{"compound": "hydroxylated α-Al2O3(0001), with 15.3 bridging OH per nm²", "system": "band of the bend of OH bonded to two Al (the 4th highest in wavenumber of 4 such; one mode per cell) at the reacting site after the step O-H* + MoOCl4 → O-MoOCl3* + HCl, 1.4 nm² cell", "method": "GGA-PBEsol", "remark": "such values missed their lab check in r2SCAN+rVV10; the product may have lower forms; less sure, as it couples to atoms that were held", "harmonic wavenumber [cm-1]": 765}
{"compound": "β-Si₃N₄(0001) covered with NH₂ (6.0 nm⁻²) and NH (6.0 nm⁻²)", "system": "band of the twist of NH2 bonded to Hf and Si (mixed with the rock of NH2 bonded to Hf and Si; the lower in wavenumber of 2 such; one mode per cell) at the reacting site after the step N-HfCl3* + NH3 → N-HfCl2(NH2)* + HCl (earlier: HfCl4 binds at N-H and loses Cl as HCl), cell covering 1.5 square nanometres", "method": "GGA-PBEsol", "remark": "such values missed their lab check in r2SCAN+rVV10; the product may have lower forms", "harmonic wavenumber [cm-1]": 926}
{"compound": "otherwise H-covered Si(110)", "system": "band of the bend of SiH bonded to three Si (2 modes per cell) at the reacting site after the step SiH3* → SiH* + H2(g) (at two bonded surface atoms (Ge-SiH3 and Ge-H)), 1.3 nm² cell", "method": "r²SCAN+rVV10", "remark": "the product may have lower forms", "harmonic wavenumber (intensity-weighted mean) [cm-1]": 631, "harmonic wavenumber with D in place of H [cm-1]": 469}
{"compound": "(101) surface of α-cristobalite SiO₂ with 4.9 Q³ silanols/nm²", "system": "band of the Si-O stretch of OH bonded to Si (mixed with the motion of the slab's own bonds; bend of OH bonded to Si; one mode per cell) at the reacting site before the step O-HfCl3* + H2S → O-HfCl2(SH)* + HCl (earlier: HfCl4 binds at O-H and loses Cl as HCl), cell covering 1.6 square nanometres", "method": "r²SCAN+rVV10", "remark": "such values missed their lab check in r2SCAN+rVV10", "harmonic wavenumber [cm-1]": 967, "harmonic wavenumber with D in place of H [cm-1]": 944}
{"compound": "hydroxylated (001) surface of monoclinic HfO₂ with 7.6 bridging OH groups per nm²", "system": "band of the rock of CH3 bonded to Si (the highest in wavenumber of 3 such; 3 modes per cell) at the reacting site after the step O-H* + SiMe3(NMe2) → O-SiMe3* + HNMe2, cell covering 1.1 square nanometres", "method": "GGA-PBEsol", "remark": "such values missed their lab check in r2SCAN+rVV10; the product may have lower forms", "harmonic wavenumber (intensity-weighted mean) [cm-1]": 825}
{"compound": "clean GaN(0001)-2×2 with Ga adatoms", "system": "band of the Ga-H stretch of GaH bonded to three N (one mode per cell) at the reacting site after the step H2(g) → H* + H* (at an adatom and the nearest rest atom (bare Ga and bare Ga)), cell covering 1.0 square nanometres", "method": "GGA-PBEsol", "remark": "the product may have lower forms", "harmonic wavenumber [cm-1]": 1920}
{"compound": "bare Ru(0001)", "system": "band of the up-and-down vibration of H bonded to three Ru (mixed with the rock of CH3 bonded to O; one mode per cell) at the reacting site before the step OMe* + H* → MeOH (earlier: MeOH dissociates at a bond to H), 1.0 nm² cell", "method": "rev-vdW-DF2", "remark": "such values missed their lab check in r2SCAN+rVV10", "harmonic wavenumber [cm-1]": 1126}
{"compound": "4H-SiC", "system": "substitutional vanadium on the silicon site complexed with a silicon-on-carbon antisite, 4H polytype, charge +2, Cs symmetry, local vibrational mode: the 5th highest of 5, mostly of atoms other than the defect's Si, in a phonon gap", "method": "r²SCAN", "remark": "its lab check passed, but had no case like this", "harmonic wavenumber [cm-1]": 675}
{"compound": "monoclinic ordered Hf₀.₅Zr₀.₅O₂", "space_group": "Pc", "system": "substitutional strontium on the hafnium site complexed with substitutional nitrogen on the oxygen site, polar orthorhombic phase, Hf and Zr in alternate (001) planes, charge 0, at a 3-fold site of O, C1 symmetry, local vibrational mode: the only one, mainly a stretch of O-N", "method": "HSE06 at r²SCAN's lattice", "remark": "its lab check passed, but had no case like this", "harmonic wavenumber [cm-1]": 1088}
{"compound": "gaseous RhH2F", "system": "name: fluorodihydridorhodium", "method": "ωB97X-D3(BJ)", "remark": "a species has a lower, rearranged form", "harmonic wavenumber (mode 1 of 6 in ascending order) [cm-1]": 588, "harmonic wavenumber (mode 2 of 6 in ascending order) [cm-1]": 599, "harmonic wavenumber (mode 3 of 6 in ascending order) [cm-1]": 658, "harmonic wavenumber (mode 4 of 6 in ascending order) [cm-1]": 767, "harmonic wavenumber (mode 5 of 6 in ascending order) [cm-1]": 2314, "harmonic wavenumber (mode 6 of 6 in ascending order) [cm-1]": 2367}
{"compound": "NH₂/H-terminated AlN(101̄0) (one NH₂ on each surface Al, one H on each surface N)", "system": "band of the Al-N stretch of NH bonded to Al and Hf (mixed with the Hf-N stretch of NH bonded to Al and Hf; wag of NH2 bonded to Al and Hf; one mode per cell) at the reacting site after the step N-H* + HfCl4 → N-HfCl3* + HCl, cell covering 0.9 square nanometres", "method": "r²SCAN+rVV10", "remark": "noisy force constants; the product may have lower forms", "harmonic wavenumber [cm-1]": 840}
{"compound": "bixbyite In₂O₃", "space_group": "Ia3̄", "system": "oxygen self-interstitial complexed with an oxygen self-interstitial, charge 0, C1 symmetry, local vibrational mode: the 2nd highest of 2, mainly a stretch of O-O", "method": "r²SCAN", "remark": "its lab check passed, but had no case like this", "harmonic wavenumber [cm-1]": 920, "harmonic wavenumber (¹⁸O in place of ¹⁶O at both of the defect's O) [cm-1]": 895, "harmonic wavenumber (¹⁸O in place of ¹⁶O at an O 1.49 Å from the defect's O) [cm-1]": 894}
{"compound": "β-Ga2O3", "space_group": "C2/m", "system": "C on O's site next to C on O's site, charge -2, at a 3-fold site of O, Ci but nearly C2h symmetry, local vibrational mode: the 3rd highest of 3, shared by the defect's C and C", "method": "r²SCAN", "remark": "its lab check passed, but had no case like this; may lie within the host's longitudinal optical band", "harmonic wavenumber [cm-1]": 826}